{"compound": "ZrCl4 on F-capped TiN(111), one full F layer on the next layer's N sites", "system": "coverage 1.08 per nm², reacted: split into ZrCl3 (on F) and Cl (on Ti), 1 Zr-Cl bond opened", "method": "r2SCAN+rVV10", "remark": "not checked against measurements; an idealized termination; other products may be lower", "reactive adsorption energy from the gas (negative if exothermic) [eV]": -0.68}
{"compound": "F2(ads) on freestanding ML-WS2", "system": "coverage 0.72 per nm², reacted: split into 2 × F (on S), 1 F-F bond opened", "method": "HSE06-D3//r2SCAN+rVV10", "remark": "not checked against measurements; other products may be lower", "reactive adsorption energy from the gas (negative if exothermic) [eV]": -1.53}
{"compound": "CoCp(CO)2 adsorbed on W(110), with half a layer of O in threefold hollows (2×1)", "system": "coverage 0.88 per nm², reacted: split into CoC6H5O (on W) and CO (on W), 1 Co-C bond opened", "method": "rev-vdW-DF2", "remark": "not checked against measurements; other products may be lower", "reactive adsorption energy from the gas (negative if exothermic) [eV]": -1.81}
{"compound": "HBr on an AlN(10-10) slab terminated by one NH2 per top Al atom and one H per top N atom", "system": "coverage 1.08 per nm², reacted: split into Br (unbound) and H (on N), 1 Br-H bond opened", "method": "rev-vdW-DF2//r2SCAN+rVV10", "remark": "not checked against measurements; other products may be lower", "reactive adsorption energy from the gas (negative if exothermic) [eV]": -1.54}
{"compound": "NF3 on aminated monoclinic HfO2(001) bearing 3.8 nm⁻² bridging NH2 and 3.8 nm⁻² bridging OH", "system": "coverage 0.95 per nm², reacted: split into NF2 (on N) and F (on Hf), 1 F-N bond opened", "method": "HSE06-D3//r2SCAN+rVV10", "remark": "not checked against measurements; the surface is metastable, as it has a lower form; other products may be lower", "reactive adsorption energy from the gas (negative if exothermic) [eV]": -2.65}
{"compound": "GaMe3 adsorbed on GaN(10-10), with one F on each top Ga and one H on each top N", "system": "coverage 1.01 per nm², reacted: split into GaC2H6F (with F from the surface, on F) and CH3 (on Ga), 1 Ga-C bond opened", "method": "ωB97M-V//r2SCAN+rVV10", "remark": "not checked against measurements; other products may be lower", "reactive adsorption energy from the gas (negative if exothermic) [eV]": -1.80}
{"compound": "GeH4 adsorbed on the clean β-Si3N4(0001) surface", "system": "coverage 0.67 per nm², reacted: split into GeH3 (on N and Si) and H (on Si), 1 Ge-H bond opened", "method": "r2SCAN+rVV10", "remark": "not checked against measurements; the surface is metastable, as it has a lower form; other products may be lower", "reactive adsorption energy from the gas (negative if exothermic) [eV]": -3.44}
{"compound": "ClF3 adsorbed on the clean GaAs(110) surface", "system": "coverage 0.74 per nm², reacted: split into Cl (on As), F (on As) and 2 × F (on Ga), 3 Cl-F bonds opened", "method": "RPBE-D3//r2SCAN+rVV10", "remark": "the same calculation in r2SCAN+rVV10 missed its lab check", "reactive adsorption energy from the gas (negative if exothermic) [eV]": -7.93}
{"compound": "OH adsorbed on α-cristobalite SiO2(101) with 4.9 NH2 per nm²", "system": "coverage 0.61 per nm², reacted: its O on 1 Si, H2N came loose from the slab, and in the surface 1 Si-N bond opened", "method": "ωB97M-V//r2SCAN+rVV10", "remark": "not checked against measurements; the surface is metastable, as it has a lower form; other products may be lower", "reactive adsorption energy from the gas (negative if exothermic) [eV]": -1.20}
{"compound": "NF3 adsorbed on the clean MgO(100) surface", "system": "coverage 0.71 per nm², reacted: split into NF (on Mg and O) and 2 × F (on Mg), 2 F-N bonds opened", "method": "rev-vdW-DF2//r2SCAN+rVV10", "remark": "not checked against measurements; other products may be lower", "reactive adsorption energy from the gas (negative if exothermic) [eV]": -1.57}
{"compound": "O3 on the bare niobium (110) surface", "system": "coverage 0.81 per nm², reacted: split into 3 × O (on Nb), 2 O-O bonds opened", "method": "r2SCAN+rVV10", "remark": "this method missed its lab check", "reactive adsorption energy from the gas (negative if exothermic) [eV]": -17.34}
{"compound": "MoCl5/r-TiO2(110) (clean)", "system": "coverage 0.87 per nm², reacted: split into MoCl3 (on O and Ti) and 2 × Cl (on Ti), 2 Mo-Cl bonds opened", "method": "r2SCAN+rVV10", "remark": "not checked against measurements; depends on the slab's thickness; other products may be lower", "reactive adsorption energy from the gas (negative if exothermic) [eV]": -3.06}